Simulation summary

Crystal; Symmetry; Case; Method; Remark; Result
OH-terminated SiO2(101) (α-cristobalite, single silanols, 4.9 OH nm⁻²); -; etch step (*CH2)SiF2(CH3) + H2O(g) → *CH3 + SiF2(CH3)(OH)(g) (H2O breaking the last Si-C back bond), computational cell spanning 1.63 nm² in the surface plane; transition-state theory on r2SCAN+rVV10; this method missed its lab check on barriers; "log10 reaction rate (s⁻¹ per free site, from gas, 1 Torr, 25 °C) -23.6; log10 reaction rate (s⁻¹ per free site, from gas, 1 Torr, 250 °C) -12.9; log10 reaction rate (s⁻¹ per free site, from gas, 1 Torr, 600 °C) -7.1; log base 10 of the per-second reaction rate constant of the adsorbed species at 25 °C -23.3; log base 10 of the per-second reaction rate constant of the adsorbed species at 250 °C -8.1; log base 10 of the per-second reaction rate constant of the adsorbed species at 600 °C -0.1"
gaseous CFBr2⁻; -; singlet, anion of: dibromofluoromethyl radical; ωB97X-D3(BJ); -; "C-F internuclear distance 1.358 angstrom; distance from the carbon centre to a ligand bromine atom 2.128 angstrom; θ_Br-C-Br 102 °; Br–C–F angle 102 °"
interstitial F at the Σ5 (210)[001] symmetric tilt grain boundary in CsCl-type RuAl; -; 0.84 solute atoms per nm²; PBEsol; not checked against measurements; minimum E_seg with respect to an equivalent bulk RuAl site (negative if bound) -2.01 eV
Ti self-diffusion in bulk hcp Ti; -; -; r²SCAN; this method missed its lab check; formation energy E_f of the Ti self-interstitial defect 2.49 eV
cubic In1 P1; F-43m, #216; pulled along [100] under a steady isostatic pressure of 4 GPa, otherwise free to deform, stress and strain zeroed after pressurization; r²SCAN; -; "true tensile stress σ at ε = 1% 0.61 GPa; true tensile stress σ at ε = 2.5% 1.58 GPa; true tensile stress σ at ε = 5% 3.35 GPa; true tensile stress σ at ε = 7.5% 5.30 GPa; true tensile stress σ at ε = 10% 7.38 GPa; true tensile stress σ at ε = 12.5% 9.58 GPa"
CO2 adsorbed on the Ni (111) facet; -; -; r2SCAN+rVV10//rev-vdW-DF2; the same calculation in rev-vdW-DF2 missed its lab check; "ΔE_ads (negative for stable adsorption) -0.22 eV; formation energy referenced to gas-phase H2O, CH4 and H2 2.10 eV"
β-Ga2O3; C2/m, #12; arsenic hopping between interstitial positions, path: the lowest for long-range travel along one line, charge +3; HSE06; "a rival form or path lies close; not checked against measurements"; "migration volume (positive if pressure raises the barrier) -7.2 Å3; slope of migration energy vs. tensile biaxial strain in the (001) plane 376 meV/%; slope of the hopping barrier versus tensile strain for uniaxial loading along [100] 115 meV/%"
Cl atom elimination from InOCl upon gas-phase electron capture to leave the InO⁻ anion; -; -; ωB97M-V//ωB97X-D3(BJ); not checked against measurements; thermochemical reaction threshold ΔE(0 K) 1.00 eV
reaction 3 Ir(C2H4)2Cp(g) + 10 SiH3Cl(g) → Ir3Si5(s) + 3 CpH(g) + 5 SiCl2(g) + 6 C2H4(g) + 27/2 H2(g); -; -; rev-vdW-DF2; this method missed its lab check, putting depositions too far uphill; "electronic reaction energy ΔEr 0.51 eV; free energy of reaction, ΔGr, at 200 °C and a partial pressure of 1 bar for each gas -9.27 eV; free energy of reaction, ΔGr, at 300 °C and a partial pressure of 1 bar for each gas -11.13 eV; free energy of reaction, ΔGr, at 400 °C and a partial pressure of 1 bar for each gas -12.99 eV"
Zr in place of one Mo atom 4.4 Å below the Mo(110) surface; -; -; r2SCAN+rVV10 on rescaled rev-vdW-DF2 geometries; the same calculation in rev-vdW-DF2 missed its lab check on pure metals; formation energy of substitutional Zr on the Mo site (referenced to the elemental solids) -0.21 eV
Si(110) bearing one H per top Si atom, following adsorption of 4.8 HCl per nm²; -; removal of one surface atom as SiCl4(g), simulation cell with a 1.25 nm² cross-section parallel to the surface; r2SCAN+rVV10; "not checked against measurements; a rebuilt layer, which a real surface needn't reach; an upper bound"; lowest removal energy found among the sites, with any ligands supplied by the surface 2.28 eV
gas-phase reaction PH2(vinyl) → PH + C2H4; -; -; CCSD(T)//PBE0-D3(BJ); "not checked against measurements; the products need a change of spin"; enthalpy of activation at 298 K (one step) 203.7 kJ/mol
a-TiO2 with a surface OH coverage of 4.1 per nm²; -; reaction Hf(MeCp)2Me(OMe) → Hf(MeCp)2(OMe)* + Me* (Hf(MeCp)2Me(OMe) = methoxo(methyl)bis(methylcyclopentadienyl)hafnium), cell footprint 1.46 nm²; optB88-vdW//r2SCAN+rVV10; "r2SCAN+rVV10 missed its lab check on barriers; a lower path may exist; one patch of a glass that a learned potential made; the saddle covers only part of the step"; "Ea from the adsorbed state 0.96 eV; apparent activation energy relative to the separated reactants -0.73 eV"
Pca2_1 Hf0.5Zr0.5O2 (010) slab in vacuum (4 cation layers); -; polar axis along c, alternating Hf and Zr planes, clean surfaces; one-shot HSE06 on r2SCAN+rVV10 orbitals and geometries; not checked against measurements; "γ_surf (mean of both faces) 1.81 J/m2; relative energy ΔE referenced to monoclinic P21/c bulk 818.1 meV per cation; E(parent bulk) − E(monoclinic P21/c bulk) 66.1 meV per cation"
4H-SiC; -; boron in an interstitial position (B_i), 4H polytype, charge +1, C3v symmetry, local vibrational mode: the 2nd highest of 2, mostly of atoms other than the defect's B, in a phonon gap; HSE06 at r2SCAN's lattice; its lab check passed, but had no case like this; wave number within the harmonic approximation 665 cm-1
NiSi2; Fm-3m; (100) surface, outer planes as cut: Ni/Si2/Ni/Si2 at depths of 0.0/1.4/2.7/4.1 Å; r2SCAN+rVV10//rev-vdW-DF2; not checked against measurements; γ_surf (at mid-range chemical potentials) 2.09 J/m2